## melt-quenched amorphous InGaZnO4 (quench rate 270 K/ps), Ga atom (bonded to 4 O; 3.38 Å from the defect) at an O vacancy holding one H (charge +1; as H on metal; the missing O was bonded to 2 In and 1 Ga; nearest metals Ga at 1.9 Å, In at 2.3 Å, In at 2.6 Å, Zn at 2.8 Å and In at 3.1 Å)
HSE06 on r²SCAN geometries results
remark: such values missed their lab check; a learned potential made the glass
C_Q (e²qQ/h) of ⁷¹Ga: 15.6 MHz